Computed values

WC gives a sheet of Pt2S3Se an electron affinity of 4.48 eV.

LAK predicts that a neutral Pt vacancy in Ir3Pt (space group P4/mmm) (48-atom cell) has an average DOS within approximately ±0.4 eV of the Fermi level of 0.996 states/eV per atom.

r2SCAN predicts that the (100) surface plane of MgLaPdSi2 (magnesium lanthanum palladium silicide) (space group #119) (10.4 Å thick) has a WF of 3.76 eV.

HSE06 gives the (110) surface plane of K3In2Br5 (potassium indium bromide) (space group #139) (13.0 Å thick) a calculated direct gap Eg,dir of 3.244 eV.

r2SCAN gives a (100)-oriented Cd2 Hg1 S2 Te1 surface (space group #119) (6.5 Å thick) an ionisation energy of 5.44 eV.

PBEsol predicts that VMoSi (vanadium molybdenum silicide) (space group #189) has a bulk modulus K of 232 GPa.

PBEsol predicts that the point defect v_Cu^0 (next to 2 Au, 6 Cu and 4 Pt) in Pt-Au-Cu compound Pt2AuCu5 (space group #139) (supercell size: 32 atoms) has an average DOS within approximately ±0.4 eV of the Fermi level of 0.479 states/eV per atom.

PBEsol gives the point defect Br_Te (site 1 of 6) in Mg2HgZn3Te6 (magnesium mercury zinc telluride) (space group #156) (1 out of 18) a cell parameter a of 4.457 Å, a unit-cell edge length c of 21.61 Å, a ⟨d⟩ from the doped site to its 4 NNs of 2.831 Å and a change in average atomic volume of 0.764 %.

MVS gives the (010) surface of ScPtGa (space group Pnma) (8.7 Å film) a WF of 4.43 eV.

HSE06 predicts that the (010) surface of RbVCl6 (space group C2/m) (6.9 Å film) has a calculated band gap of 2.08 eV.

PBEsol predicts that the (110) surface plane of Nb-Co-Cu-In compound NbCoCuIn (space group #216) (6.5 Å thick) has a surface energy of 1.91 J m-2.

LDA predicts that a (100)-oriented ordered Hf0.5Zr0.5Zn2 surface (space group #71) (4.3 Å thick) has a WF of 4.47 eV.

r2SCAN predicts that the point defect Te_S in Mg3 S2 Se1 (space group #71) (1 out of 18) has a cell parameter a of 3.763 Å, a lattice parameter b of 5.330 Å, a unit-cell edge length c of 11.30 Å, a ⟨d⟩ from the doped site to its 6 NNs of 2.800 Å and a change in average atomic volume of 1.763 %.

r2SCAN predicts that the (010) surface plane of Sr-Pt-Zn compound SrPtZn (space group #62) (4.4 Å thick) has a mean nearest-neighbour (NN) spacing of 2.653 Å, a distance between the top and bottom atomic planes of the slab of 2.819 Å and a shortest interatomic distance of 2.465 Å.

PBEsol gives Sr2MgBi2 (space group Cmc21) an electron band mass of 0.05 m_0.

PBEsol+DMFT gives the point defect Mg_Ti^0 in MgTi4O8 (magnesium titanium oxide) (space group #119) (supercell size: 26 atoms) (remark: doubtful: the result may have an error that comes from the set-up or the analysis) a maximum long-time d-shell magnetic moment in the paramagnetic phase of 0.060 μB and a maximum equal-time d-shell moment of 1.134 μB.

PBEsol predicts that Ag1 Cu1 In2 S1 Te3 (space group #8) has a calculated band gap of 0.00 eV.

r2SCAN gives the (11-20) surface plane of Co-Au-Al compound CoAu3Al6 (space group #156) (8.5 Å thick) a surface energy of 1.19 J m-2.

N12 predicts that Mn4FeCo3Al4 (space group I4mm) has a net magnetization of 0.54 μB/atom.

LDA predicts that a neutral Se vacancy in Cu2ZnSnSe2Te2 (space group Fmm2) (32-atom cell, from the pure elements) (remark: doubtful: it includes the strain energy of another functional's geometry) has an E_f of 2.01 eV.

rMS-RPBEl predicts that the (11-20) surface of ScIn3GaN5 (space group R3m) (3.4 Å film) has an electron affinity of 3.09 eV.

SCAN+rVV10 predicts that a (001) slab of Mg-Pd-Ga compound Mg2Pd2Ga3 (thickness t ≈ 12 Å (ordered-cell indices), In substitution at the outermost Ga sites) has a WF of 4.03 eV.

PBEsol predicts that the Ru-Au-Al compound Ru4AuAl5 (space group #123) has an average DOS within approximately ±0.2 eV of the Fermi level of 0.541 states/eV per atom.

HSE06 predicts that the (010) surface plane of LiP (lithium phosphide) (space group #14) (9.8 Å thick) (remark: doubtful: it includes the strain energy of another functional's geometry) has a surface energy of 0.84 J m-2.